Computed values

A sheet of In2SeS (two layers, parallel, S over In) was studied in r2SCAN+D3(BJ), where its lattice parameter a equals 3.942 angstrom, its average nearest-neighbor distance equals 2.583 angstrom, its height difference Δz between the highest and lowest atoms equals 13.55 angstrom and its interlayer separation d (center to center) equals 8.317 angstrom.